Simulation summary

Crystal, Symmetry, Case, Theory, Metastable transition level ε(1+/0) measured from the VBM [eV]
Cu2O, Pn-3m, Cl on O's site next to Na on Cu's site, r2SCAN, 0.06